First-principles data

atomic oxygen on a Mg monolayer on Pb/Mg(0001) at a strain of +0.8% by PET-MAD (a learned potential) -> ΔE_ads(O, θ = 1/4 ML) -5.27 eV, E_ads(O) from 1/4 to 1/2 ML -5.74 eV, differential O chemisorption energy (1/2 → 1 ML) -6.08 eV, out-of-plane O vibration frequency at 1/4 monolayer 205 cm⁻¹